First-principles data

ωB97X-D3(BJ) predicts that gaseous BMe2Ph⁺ (doublet, cation of: dimethyl(phenyl)borane) has a distance from the boron centre to a ligand carbon atom of 1.566 Å, a minimum bond angle θ(C–B–C) of 118 deg and a largest carbon–boron–carbon bond angle of 124 deg.
ωB97X-D3(BJ) gives the gas-phase protolysis BF(CH3)2 + HF → BF2CH3 + CH4 a B–C bond distance (reacting bond, first reactant) of 1.57 Å, a BO_Mayer(B–C) of the reacting bond in reactant 1 of 1.19, a Hirshfeld charge of B in the first reactant of 0.27 e, a second reactant's reacting H–F bond length of 0.93 Å and a Mayer bond index for the H-F bond that reacts in the second reactant of 0.97.
ωB97X-D3(BJ) gives the reactant complex of the gas-phase ligand exchange PtH(CH3)(cod) + BH3 → PtH2(cod) + BH2CH3 (singlet; cod: 1,5-cyclooctadiene) a distance between the B and C atoms that become bonded in the reaction of 3.04 Å and a B–C Mayer BO (bond made in the reaction) of 0.00.